Compound; Symmetry; Functional; dω/dP of the highest-frequency phonon [cm-1/GPa]; Gruneisen parameter of the highest phonon mode; Smallest Gruneisen parameter of phonon modes at 50 cm-1 and above; Bulk modulus B [GPa]
ZrFe6Ge6; P6/mmm, hexagonal; DFT (r2SCAN); 5.1; 2.27; 0.67; 143
pyrite-type ZnSe2; -; DFT (r2SCAN); 2.3; 0.56; 0.52; 66
Ca2As; I4/mmm, tetragonal; r2SCAN+rVV10; 3.3; 0.55; 0.55; 41
YPtAs; P6_3/mmc, hexagonal; DFT (r2SCAN); 3.2; 1.68; 1.4; 114